Simulation summary

* In$_{2}$Ga$_{6}$Te$_{3}$Se$_{5}$ (P3m1): r2SCAN+D3(BJ) unit cell dimension a 3.944 Å, unit-cell parameter c 33.20 Å, ρ$_{calc}$ 5.291 g/cm3, ⟨d$_{NN}$⟩ 2.532 Å, min. In–1NN distance 2.625 Å, distance from In to its farthest first-shell neighbor 2.781 Å
* PtCo$_{3}$Si$_{4}$ (Amm2): DFT (PBEsol) unit cell dimension a 3.431 Å, cell parameter along the b axis 5.655 Å, unit-cell parameter c 9.689 Å, ρ$_{calc}$ 8.554 g/cm3, ⟨d$_{NN}$⟩ 2.334 Å, min. Si–1NN distance 2.302 Å
* LaZn5 (P6/mmm), -1.6% biaxial strain in the (0001) plane: DFT (PBEsol) unit cell dimension a 5.268 Å, unit-cell parameter c 4.243 Å, ρ$_{calc}$ 7.587 g/cm3, ⟨d$_{NN}$⟩ 2.682 Å, min. Zn–1NN distance 2.610 Å, distance from Zn to its farthest first-shell neighbor 2.634 Å [lab value: unstrained LaZn5 (D2d, P6/mmm): a = 5.416, c = 4.217 Å]
* CdGeSb2Se5 (P3m1, no. 156), -0.5% biaxial strain in the (0001) plane: rev-vdW-DF2 unit cell dimension a 4.040 Å, unit-cell parameter c 16.02 Å, ρ$_{calc}$ 6.038 g/cm3, ⟨d$_{NN}$⟩ 2.815 Å, min. Cd–1NN distance 2.829 Å, distance from Cd to its farthest first-shell neighbor 2.844 Å